DFT results

diffusion Monte Carlo on cohesion (with LDA's fixed nodes, against r2SCAN) predicts that Be3P2 [Ia-3] has a cohesive energy correction ΔE_coh from diffusion quantum Monte Carlo of -0.32 eV/atom. diffusion Monte Carlo on cohesion (with LDA's fixed nodes, against r2SCAN+rVV10) predicts that H2O [I4_1/amd] has a cohesive energy correction ΔE_coh from diffusion quantum Monte Carlo of -0.03 eV/atom. diffusion Monte Carlo on cohesion (with LDA's fixed nodes, against r2SCAN) predicts that Ca3Al2As4 [C2/c] has a cohesive energy correction ΔE_coh from diffusion quantum Monte Carlo of -0.18 eV/atom. diffusion Monte Carlo on cohesion (with LDA's fixed nodes, against r2SCAN+rVV10) gives Ba(NH2)I [Pnma] a cohesive energy correction ΔE_coh from diffusion quantum Monte Carlo of -0.11 eV/atom. diffusion Monte Carlo on cohesion (with LDA's fixed nodes, against r2SCAN) predicts that Li4SiS4 [Pnma] has a cohesive energy correction ΔE_coh from diffusion quantum Monte Carlo of 0.05 eV/atom. diffusion Monte Carlo on cohesion (with LDA's fixed nodes, against r2SCAN) gives alpha-cristobalite AlPO4 a cohesive energy correction ΔE_coh from diffusion quantum Monte Carlo of -0.02 eV/atom.